Simulation summary

AM05 run on hexagonal Mo2AlN (P6_3/mmc, no. 194) finished: density of states within about 0.2 eV of the Fermi energy = 0.791 states/eV per atom